Simulation summary

## cubic zinc-blende ZnO with In substituted on 8.33% of the cation sites and 4.17% of the cation sites left vacant for charge compensation, 0 GPa, Zn₄₂In₄O₄₈ quasirandom supercell, single configuration
r2SCAN+rVV10 results
mean q_B(In): 1.87 e
mean q_B(Zn): 1.28 e
mean q_B(O): -1.28 e